Calculated properties

| compound | symmetry | functional | result |
|---|---|---|---|
| EuMo6S8 | R-3 | r2SCAN meta-GGA | formation energy per atom -1.06 eV atom⁻¹ |
| LiNiMnO4 | Imma | r2SCAN meta-GGA | ρ 4.67 g cm⁻³; cohesive energy 4.64 eV atom⁻¹ |